Simulation summary

DFT (r2SCAN) run on tantalum(III) nitride (TaN) (space group P-6m2, hexagonal), cleavage through a sheet of Si on Ta sites in the (10-10) plane, WC structure type, 2.95 Si/nm² = 1 per 4 primitive 2D cells, no net cell charge, interplanar spacing at the cut 1.70 Å, terminations N and Ta on the two faces (remark: r2SCAN probably overstates the clean faces' magnetism) finished: largest local moment μ_max for a cleavage gap opened by 0.9 Å without relaxation = 0.19 Bohr magnetons, largest local moment μ_max for a cleavage gap opened by 1.4 Å without relaxation = 0.67 Bohr magnetons, largest local moment μ_max for a cleavage gap opened by 2.2 Å without relaxation = 0.51 Bohr magnetons, maximum local magnetic moment at large rigid separation = 0.42 Bohr magnetons
RPBE run on molybdenum (Mo) (space group Im-3m, cubic), ordered alloy with Ge on 1 of 16 Mo sites, uncharged Mo15Ge ordered cell, symmetry Pm-3m, pulled along [100] under uniaxial stress finished: true stress at 1% tensile strain = 2.95 GPa, true stress at 2.5% tensile strain = 7.03 GPa, true stress at 5% tensile strain = 13.0 GPa, true stress at 7.5% tensile strain = 17.5 GPa, true stress at 10% tensile strain = 20.8 GPa, true stress at 12.5% tensile strain = 22.1 GPa
rev-vdW-DF2 run on Ru(CH3C(O)CHC(CH2)O)(acac) adsorbed on Al/Ru-terminated RuAl(110), acac: acetylacetonate finished: r_max(C–C), adsorbate-internal bonds = 1.52 angstrom, maximum Ru–O bond distance in the adsorbate = 2.12 angstrom, maximum C–O bond distance in the adsorbate = 1.38 angstrom
optB86b-vdW on r²SCAN geometries run on intermetallic Ni2Al3 (space group P-3m1, trigonal), iron incorporated on the nickel sublattice (Fe_Ni), Δμ_i ≤ 0 and vacancy E_f ≥ 0 as the only bounds on the rich limits, no limits from other compounds (remark: not checked against measurements) finished: solution energy of Fe under Ni-rich conditions, relative to bulk Fe = 1.08 eV, solution energy of Fe under Al-rich conditions, relative to bulk Fe = -0.46 eV
hybrid DFT (HSE06) run on 4H-carborundum, complex formed by magnesium incorporated on the silicon sublattice and interstitial fluorine (Mg_Si–F_i), 4H polytype, charge +1, spin 1, on the quasi-cubic site of Si, about Cs symmetry, nucleus: F with 1 C at 1.45 Å and 1 Mg at 1.78 Å, part of the defect, 2.53 Å from the atom with the most spin (remark: in a test radical the isotropic part was over 25% off the all-electron value) finished: ¹⁹F isotropic hyperfine interaction A_iso = 40.6 MHz, anisotropic ¹⁹F hyperfine constant b (A∥ = a + 2b) = 19.8 MHz
optB88-vdW on rev-vdW-DF2 geometries run on (111) face of bare platinum, ordered monolayer of the phosphonic acid C8H19O3P (R-PO(OH)2 → RPO3H* + ½ H2, R = octyl), molecular coverage 3.75 nm⁻², 1 per periodic cell (remark: this kind of calculation missed its lab check; such changes were mostly too negative; noisy by about 0.05 eV) finished: work function shift ΔΦ on coating = -1.76 eV
DD-PBE0 on HSE06 geometries run on indium gallium zinc oxide (InGaZnO4) (space group P2/m, monoclinic), rhenium incorporated on the gallium sublattice (Re_Ga), Ga and Zn ordered in rows, charge +1, spin 3/2, about C1 symmetry, nucleus: Ga with 4 O at 1.88 to 1.92 Å, 3.18 Å from the atom with the most spin finished: e²qQ/h for ⁶⁹Ga = -11.9 MHz, net unpaired spin inside the atomic Voronoi polyhedron = 0.012 electrons
hybrid DFT (HSE06) run on B4 zinc monoxide, complex formed by copper incorporated on the zinc sublattice and nitrogen incorporated on the oxygen sublattice (Cu_Zn–N_O), most favourable atomic arrangement for each defect charge (remark: not checked against measurements) finished: ε(0/-) − E_v = 1.53 eV, rate of change with pressure of E_T − E_V for the (0/-1) level = 2 meV/GPa, pressure coefficient of the energy separation from the (0/-1) level up to the CBM = 15 meV/GPa
rev-vdW-DF2 run on Si(CH3)2(N(C(CH3)(NCH3))(CH3))* dissociation to Me-amd* and Si(CH3)2* on a cobalt (0001) surface, Me-amd: N,N'-dimethylacetamidinate finished: d(N–Si) at the transition state for the bond being cleaved = 2.44 angstrom, modulus of the imaginary harmonic frequency of the transition structure on a rigid slab = 133 1/cm, q_Bader(ads) at the TS = -0.15 e, ZPE correction to E_a,fwd = -0.04 eV
DFT (r2SCAN) run on amorphous 3:2:1 indium-gallium-zinc oxide, O atom (bonded to 2 In and 2 Ga; 3.36 Å from the defect) at an O vacancy holding one H (charge -1; as H on metal; the missing O was bonded to 1 In, 1 Ga and 1 Zn; nearest metals In at 1.7 Å, Ga at 1.8 Å, Ga at 2.7 Å, Ga at 3.1 Å and In at 3.7 Å) (remark: not checked against measurements; a learned potential made the glass; metals trap two of the electrons, and in HSE06 such forms are almost never as stable as charge +1; includes a lasting rearrangement of the glass; without the cell's charged background, about 0.2 eV higher per unit of positive charge; with the core hole its sign may differ) finished: O 1s binding energy shift in the initial-state approximation, relative to the O mean in the pristine film = 0.07 eV, O 1s binding energy shift in the initial-state approximation, relative to the same atom without the defect = -0.25 eV
hybrid DFT (HSE06) run on bromellite (beryllium monoxide), erbium incorporated on the beryllium sublattice (Er_Be) (remark: the host's gap may be too narrow; the carriers may be the host's own; this method missed its lab check; 4f levels left out) finished: ε(+/0) − E_v = 7.80 eV, E_c − ε(+/0) = 1.77 eV
r²SCAN on r²SCAN+rVV10 geometries run on bare amorphous Al2O3, surface O atom (bonded to Al, and to C of the adsorbate; 0.6 Å above the adsorbate-free surface's top heavy atom) beside reacted CF2 (split into CF (on Al and O) and F (on Al)), coverage 0.90 per nm² (remark: one small patch, and a learned potential made the glass; other products may be lower) finished: initial-state Bader charge of O (no core hole) = -1.30 e
RPBE//r²SCAN+rVV10 run on α-cristobalite SiO2(101) with a single-silanol surface concentration of 4.9 × 10¹⁴ cm⁻², reaction O-SiHMe2* + H2O → O-SiMe2(OH)* + H2 (co-reactant's ligand exchange; following O-H* + SiH2Me2 → O-SiHMe2* + H2; the grafted Si is bonded to one O of the surface), periodic cell with a 1.63 nm² cross section (remark: r2SCAN+rVV10 missed its lab check on barriers) finished: barrier height ΔE‡ referenced to the adsorbed reactant state = 1.63 eV, transition-state energy relative to the separated reactants = 1.36 eV, reverse activation barrier E_a,r with respect to the adsorbed products = 2.43 eV
binary-encounter-Bethe (BEB) theory on Hartree-Fock orbitals with an ωB97M-V threshold run on gaseous LiCl, name: lithium chloride (remark: this method missed its lab check) finished: σ_max (total electron-impact ionization) = 6.19 Å²
r²SCAN ΔSCF run on wurtzite aluminium nitride, complex formed by sulfur incorporated on the nitrogen sublattice and a nitrogen monovacancy (S_N–V_N), charge -2, atom: N with 4 Al at 1.84 to 2.07 Å, 3.1 Å from the defect (remark: such values missed their lab check) finished: N 1s core-level shift relative to the perfect crystal = -1.84 eV, initial-state contribution to the N 1s core-level shift relative to the perfect crystal = -1.52 eV, final-state relaxation contribution to the N 1s BE shift from the perfect-lattice value = -0.32 eV
transition-state theory with Eckart tunneling on ωB97M-V//ωB97X-D3(BJ) run on gas-phase reaction Ru(dmpd)2 + SiH(NH2)3 → RuH(dmpd) + Si(NH2)3(CH(C(CH2)(CH3))2), second reactant: a molecular model of a hydride on nitride; surface modeled: silicon nitride; dmpd: 2,4-dimethylpentadienyl (remark: not checked against measurements; another of the model's groups binds in the highest saddle, which may lie too low) finished: common logarithm of the limiting high-pressure reaction probability per collision at 100 °C = -30.2, common logarithm of the limiting high-pressure reaction probability per collision at 200 °C = -23.8, common logarithm of the limiting high-pressure reaction probability per collision at 300 °C = -20.7, common logarithm of the limiting high-pressure reaction probability per collision at 400 °C = -18.5
DFT-PBEsol run on Mg_2 cluster on uncovered β-Si3N4(0001), most favorable adsorption geometry found, cluster unreacted with the surface (remark: the same calculation in r2SCAN+rVV10 missed its lab check; the intact adatom is only metastable; the surface is metastable, as it has a lower form) finished: binding energy per atom relative to isolated adatoms (positive = bound) = 0.03 eV, dissociation energy for loss of one atom as an isolated adatom = 0.05 eV
optB88-vdW//rev-vdW-DF2 run on SiH2Cl2 adsorbed on Co/Si-terminated CoSi(100) precovered with 2.6 acac per nm², 1.56 nm² cell, acac: acetylacetonate (remark: the same calculation in rev-vdW-DF2 missed its lab check on clean surfaces; it may split as it lands) finished: E_ad (negative = bound) = -0.66 eV
HSE06 at r²SCAN's lattice run on cubic yttrium sesquioxide, complex formed by germanium incorporated on the yttrium sublattice and nitrogen incorporated on the oxygen sublattice (Ge_Y–N_O), charge +1, C1 symmetry, local vibrational mode: the 2nd highest of 4, mainly a stretch of Ge-N (remark: its lab check passed, but had no case like this) finished: vibrational frequency in the harmonic approximation = 661 1/cm
DFT (r2SCAN) run on zinc-blende gallium monoarsenide (space group F-43m, cubic), complex formed by an arsenic antisite on the gallium site and copper incorporated on the gallium sublattice (As_Ga–Cu_Ga), most favourable atomic arrangement for each defect charge finished: defect relaxation volume in charge state +1 at E_F = E_VBM = -0.7 Å3, Ω_rel for q = +1 with E_F at the conduction-band minimum = 17.0 Å3, minimum dE_f/dε over defect orientations for biaxial tensile strain in the (001) plane, q = +1, E_F at the VBM = -11 meV/%, upper bound over defect orientations of the formation energy change per unit tensile biaxial strain in the (001) plane, charge +1, Fermi level at VBM = 34 meV/%, dE_f/dε for uniaxial stress ∥ [110] (ε > 0 in tension, q = +1, E_F = E_VBM, min. over orientations) = -16 meV/%, upper limit over orientations of the formation energy vs. tensile strain slope, uniaxial stress along [110], charge +1, Fermi energy at the valence band edge = 50 meV/%
TASK on r²SCAN+rVV10 geometries run on short-circuited Pt(001)/BaTiO3(001)/Pt(001) capacitor with a tetragonal P4mm film, BaO-terminated, 17 cation planes thick, fcc Pt electrodes lattice-matched to the film, sharp monodomain model, top interface's terminal cations fully replaced by Sr, P pointing up, toward the top interface (remark: not checked against measurements) finished: out-of-plane electric field E_film (negative if opposed to the polarization P) = -0.3 MV/cm
HSE06 on r²SCAN geometries run on amorphous 5:1:6 indium-gallium-zinc oxide, O atom (bonded to 1 In, 1 Ga and 1 Zn; 3.69 Å from the defect) at interstitial H (charge -1; as H on metal; nearest metals Zn at 1.6 Å, Zn at 1.7 Å, In at 3.1 Å, In at 3.4 Å and Zn at 3.4 Å) (remark: such values missed their lab check; a learned potential made the glass; usually not the lowest form at this charge; includes a lasting rearrangement of the glass) finished: C_Q(¹⁷O) = 4.52 MHz
PBE0-D3(BJ)/SMD//B3LYP-D4 run on Ge–O bond cleavage in Ge(OH)3-OSiH3 (a cluster model of SiGe oxide) by H3PO4 in aqueous solution, 4 added explicit waters, c(etchant) = 1 mol/L, along the associative path (remark: this method missed its lab check; the change with temperature is unreliable) finished: log10 of the pseudo-first-order Eyring rate constant per bond in s⁻¹ at 80 °C and 1 mol/L etchant = 4.4, log10 of the pseudo-first-order Eyring rate constant per bond in s⁻¹ at 160 °C and 1 mol/L etchant = 3.9
LC-ωPBE-D3(BJ)/SMD//B3LYP-D4 run on the aqueous oxidation of the Si-H bond of SiH(SiH3)F-H (a cluster model of silicon) by peracetic acid, 3 further explicit waters, etchant at 1 mol/L, multistep oxidation (remark: this method missed its lab check) finished: Gibbs free energy barrier at 25 °C (largest rise from the reactants or any preceding minimum) = 100.1 kJ mol⁻¹, log10 of the pseudo-first-order Eyring rate constant per bond in s⁻¹ at 25 °C and 1 mol/L etchant = -4.7